DFT results

La2Rh3Cu (space group R-3m) by DFT-r2SCAN -> average interband dielectric loss factor ε″ over the 800–2500 nm band 38